[DFT-LDA] VInF₃ (Pm3̄m): calculated VBM–CBM gap = 0.00 eV
[BEEF-vdW] Co4Ni (Immm), +1.6% biaxial strain in the (100) plane: cell volume per atom = 11.2 A^3/atom
[r²SCAN] Zr₂Ti₂Fe₂As₃ (P1): volumetric mass density = 7.381 g/cm^3, ⟨dNN⟩ = 2.526 angstrom, a = 6.794 angstrom, unit-cell edge length b = 7.189 angstrom, lattice parameter c = 7.490 angstrom
[r²SCAN] MgCdB₄ (Cm): optical reflectivity at a wavelength of 589 nm = 65.28 %, absorption index k at 589 nm = 2.939, index of refraction at 193 nm = 2.631